Simulation summary

At the HISS + transition-state theory with r2SCAN prefactors level, interstitial H in amorphous In-Ga-Zn oxide (In:Ga:Zn = 1:4:1) (174-atom sample no. 2) (remark: a learned potential made the glass; the activation energy is too high, to judge by measurements) shows a diffusion activation energy of the defect (charge state +1, 100–400 °C) of 1.52 eV and a log10 of the diffusion prefactor in cm²/s (charge +1, 100 to 400 °C) of -1.8. At the r2SCAN+rVV10 level, C2H4(ads) on surface-fluorinated monoclinic-phase HfO2(-111) with 18.3 F per 100 Å² (molecular adsorption, coverage 0.76 nm⁻²) (remark: not checked against measurements; the surface is metastable, as it has a lower form) shows an adsorption energy (negative if bound) of -0.48 eV. At the PBEsol on rescaled r2SCAN geometries level, a suspended (001)-oriented film, 0.78 nm in thickness, of molybdenum disilicide (MoSi2) in I4/mmm, no. 139 (6 atomic layers, Si termination top and bottom, bulk-truncated d12(Si–Mo) = 1.29 Å, ordered F adatoms (9.7 nm⁻²) on the top face only, 300 K, I ∥ [010]) (remark: not checked against measurements; for the clean film: very sensitive to the Fermi level) shows a ballistic conductance ratio G/G_clean (same crystallographic direction) of 1.43. At the PBEsol level, boron-doped wurtzite AlN (4.17% of cation sites) ((0001) epitaxial film, biaxial strain of -3%, alloy modelled by one Al46B2N48 SQS, spatially uniform P reversal passing through hexagonal BN-like layers) shows a switched charge density along c divided by two (Ps) of 151.1 μC/cm2. According to r2SCAN, glide on (110) with slip vector 1/2[1-11] in cobalt aluminide (CoAl) in Pm-3m, no. 221 (in-plane biaxial strain of +2% (positive = tensile)) (remark: not checked against measurements; the energy rises all the way to the end) has an unstable stacking fault energy γ_usf with in-plane relaxation also allowed of 1500 mJ/m² and a fractional slip displacement at the energy maximum, with lateral as well as normal relaxation of 1. According to r2SCAN + Boltzmann transport with electron-phonon scattering, rock-salt lanthanum monosulfide (remark: this method missed its lab check on Hall coefficients for a constant mean free path; without dispersion, so weakly bound layers or chains may lie too far apart) has an ordinary low-field Hall coefficient RH at 295 K (negative for electrons) of -2.93 ×10⁻¹⁰ m³/C and a phonon-limited Hall mobility μH at 295 K of 17 cm² V⁻¹ s⁻¹. According to transition-state theory on rev-vdW-DF2//r2SCAN+rVV10, the reaction [C5H4N]* + HfCp2Me2 → Me* + [C5H4N]Hf(C5H5)2Me* (HfCp2Me2 = bis(cyclopentadienyl)dimethylhafnium) at a full inhibitor layer of pyridine (bound by pyridine → C5H4N* + ½ H2; 4.7 per nm²), less one molecule per cell, on W(110) (clean surface) (1.48 nm² slab cell, gas phase at 10 Pa) (remark: not checked against measurements; from a constrained structure, not a true saddle; the product can fall back, so it assumes a further step that takes 1 s; with estimated vibrations) has a log10 of the net rate per site in s⁻¹ at 150 °C, ignoring competing reactions of -14.7, a log10 of the net rate per site in s⁻¹ at 250 °C, ignoring competing reactions of -14.4 and a log10 of the net rate per site in s⁻¹ at 350 °C, ignoring competing reactions of -14.7. According to ωB97M-V//ωB97X-D3(BJ), the gas-phase dissociative electron attachment e⁻ + CFI3 → CFI2 + I⁻ (remark: not checked against measurements) has a reaction threshold energy from thermochemistry at 0 K of -1.15 eV. According to r2SCAN with HSE06 band edges, a N dopant on a C site (N_C) in 4H-silicon carbide in P63mc, no. 186 (2b site, CN = 4 (Si), d_avg = 1.88 Å) (remark: this method missed its lab check) has a highest thermodynamically stable charge state of 1 e and a lowest stable defect charge state of 0.00 e. According to harmonic transition-state theory on rev-vdW-DF2, the reaction Ru(tmm)(CO)3* → Ru(CH2C(CH)CH2)(CO)3* + H* on Ru(0001) precovered with 1.9 tmm per nm² (1.59 nm² cell, tmm: trimethylenemethane) (remark: this method missed its lab check on clean surfaces' barriers; may be too fast, as any rise to the separated fragments isn't counted) has a lg(k_fwd/s⁻¹) at 200 °C of 9.2, a lg(k_fwd/s⁻¹) at 300 °C of 9.9, a lg(k_fwd/s⁻¹) at 400 °C of 10.3 and a log₁₀ of the reaction probability per gas-surface collision at 300 °C, without blocking by the layer of 0.0. According to r2SCAN, an O atom (bonded to 3 Ga; 2.96 Å from the defect) at interstitial H (charge +1; as a hydroxyl; nearest metals Ga at 2.4 Å, Ga at 2.6 Å, Ga at 2.6 Å, Ga at 2.8 Å and Ga at 3.4 Å) in amorphous ternary oxide containing gallium and zinc in a mole ratio of 5 to 1 (remark: not checked against measurements; a learned potential made the glass; includes a lasting rearrangement of the glass; without the cell's charged background, about 0.2 eV higher per unit of positive charge; with the core hole its sign may differ) has a ΔEB(O 1s, initial state) with respect to the pristine-film O average of -0.40 eV and an O 1s binding energy shift without final-state effects, relative to the same atom in the absence of the defect of -0.11 eV. At the ωB97X-D3(BJ) level, gaseous AlCpH (name: (cyclopentadienyl)hydridoaluminium) shows a shortest central atom–ligand distance d(Al–C) of 2.223 angstrom, a maximum Al–C distance (central atom to ligand) of 2.392 angstrom, a distance from the aluminum centre to a ligand hydrogen atom of 1.628 angstrom and a θ(Cp-Al-H) of 128 deg. According to BEEF-vdW on rescaled rev-vdW-DF2 geometries, the W_Co defect 0.7 Å beneath the Si-terminated (111) surface of CoSi2 (remark: the same calculation in rev-vdW-DF2 missed its lab check on pure metals; the thin clean slab is slightly more stable with its upper planes slid) has a formation energy of substitutional W on the Co site, referenced to solid W and ferromagnetic solid Co of 1.93 eV and a ΔE_seg (this site minus the equivalent site at 3.8 Å depth) of -0.54 eV. According to B3LYP-D4/C-PCM, the first transition state in the aqueous cleavage of the Si-O bond of SiH2(OSiH3)-OSiH3 (a cluster model of hydrogen silsesquioxane) by OH⁻ (3 further explicit waters, etchant at 1 mol/L, associative path; at this point: Si-O forms and H transfer) has a Si–O_LG distance (LG: leaving group) of 1.671 angstrom, an imaginary frequency (absolute value) of 159 1/cm, a length of the forming Si–O bond of 2.166 angstrom and an angle θ between the incipient bond and the bond to the leaving group (LG) of 83 deg. At the r2SCAN level, a pair of substitutional tantalum (replacing copper) and interstitial hydrogen atoms in copper (Cu) in Fm-3m, no. 225 (supercell of 108 sites, pair distance 3.21 Å, 3 shared host neighbours, H with 6 neighbouring Cu) shows a relaxation volume difference ΔΩ_rel (pair minus sum of isolated defects) of 0.1 Å^3, a maximum host-atom displacement of 0.08 angstrom, a Ta Bader charge of 1.16 e, a minimum Ta-Cu distance of 2.56 angstrom, an off-centre shift of tantalum relative to its lattice site of 0.05 angstrom and a H Bader charge of -0.26 e. At the LAK on r2SCAN geometries level, an O atom (bonded to 1 In, 1 Ga and 2 Zn at 1.86 to 2.23 Å) in a-InGaZnO4 (cooling rate 3 K/ps) (no defects, quench #2) (remark: such values missed their lab check; a learned potential made the glass) shows a C_Q (e²qQ/h) of ¹⁷O of 3.02 MHz.